First-principles data

crystal	space group	theory	cell volume per atom [Å^3/atom]
V-Ru-In compound V2Ru3In	P4/mmm, tetragonal	r2SCAN+rVV10	14.3